Simulation summary

- HgCdTe2 (space group Pnma): r²SCAN+rVV10 electrons per atom (filled shells, Hg 5d) 10, band centre from the valence band top (filled shells, Hg 5d) -6.90 eV, electrons per atom (filled shells, Cd 4d) 10, band centre from the valence band top (filled shells, Cd 4d) -8.60 eV, electrons per atom (filled shells, Te 5s) 1.9, band centre from the valence band top (filled shells, Te 5s) -11.02 eV